Calculated properties

GaAl6Sb7 (space group R3), interstitial H
functional: r2SCAN+rVV10, against HSE06's band edges
defect's deepest level, from the nearer band edge: 0.56 eV
defect's donor level, below the conduction-band bottom: 1.14 eV
defect's acceptor level, above the valence-band top: 0.56 eV
formation energy of interstitial H⁺ at the valence-band top: 1.37 eV